InGaAl2O6 [Cm], Pb substituting for In, 1 in 4 | DFT-PBEsol | ΔE_sub: 2.96 eV
ordered WS0.5Se1.5 [Pmc21], nanosheet, 1 monolayer | r2SCAN+D3(BJ) (remark: doubtful) | effective mass of electrons: 0.34 m_e